* silicon (100) surface in the 2×1 reconstruction with one chlorine atom bonded to each dimer atom, surface Si atom (bonded to Cl and 3 Si, and to C of the adsorbate; 1.8 Å below the adsorbate-free surface's top heavy atom) beside intact adsorbed CH2, coverage = 0.85/nm2: r²SCAN+rVV10 (remark: at best metastable, as a reacted form is lower) Si–Cl bond length 2.23 Å, minimum Si–Si bond length 2.35 Å, maximum Si–Si bond length 2.50 Å, bond length between surface Si and adsorbate C 1.94 Å